First-principles data

1. unsupported 8-cation-layer HfO₂ (100) slab cleaved from the tetragonal P42/nmc phase, indices referred to a 3.6 × 3.6 × 5.2 Å cell, in-plane lattice parameters optimized, as-cut areas used, clean surfaces: LDA on r²SCAN+rVV10 geometries (remark: not checked against measurements) parent-crystal ΔE vs. bulk monoclinic (P21/c) 114.6 meV per cation
2. unsupported 6-cation-layer ZrO₂ (110) slab cleaved from the tetragonal P42/nmc phase, indexed in a 3.6 × 3.6 × 5.2 Å basis, double-sided H₂O adsorption, 1 per side per 26 Å² cell: one-shot HSE06 on r²SCAN+rVV10 orbitals and geometries (remark: not checked against measurements) parent-crystal ΔE vs. bulk monoclinic (P21/c) 96.6 meV per cation